[r²SCAN] ordered Mn5Ge1.5Si1.5 [No. 38]: ρ = 6.66 g/cm³, signed distance to the hull of all other phases (positive above) = 11 meV atom⁻¹, atomisation energy per atom = 3.89 eV per atom, electronic density of states at the Fermi level N(EF) = 0.37 per eV per atom